{"compound": "tetragonal V4CrFe3", "space_group": "P4/mmm, #123", "system": "Fe_Cr⁰, cell size N_atoms = 32", "method": "r²SCAN", "remark": "doubtful", "density of states within about 0.4 eV of the Fermi level [states/eV per atom]": 0.829, "spin polarisation near the Fermi level [%]": 29.39, "net spin moment of the cell [μB]": 9.54, "largest spin moment on one atom [μB]": 1.917}
{"compound": "TiTaW", "space_group": "P3m1", "system": "(11-20) surface, 11.3 Å film", "method": "GGA-PBEsol", "work function [eV]": 4.7}
{"compound": "CdGaAsS", "space_group": "R3m", "method": "PBEsol+D3(BJ)", "remark": "doubtful: it includes the strain energy of another functional's geometry", "formation energy [eV/atom]": -0.4}
{"compound": "tetragonal Mn3Co5Ni2", "space_group": "P4/mmm, #123", "system": "(110) surface plane, film thickness 5.2 Å", "method": "HSE06", "remark": "not the ground state", "calculated band gap [eV]": 0.0}